Computed values

At the DFT-r2SCAN level, hexagonal AlB6Li4 [P-6m2, hexagonal] shows a ΔHf of -0.19 eV/atom.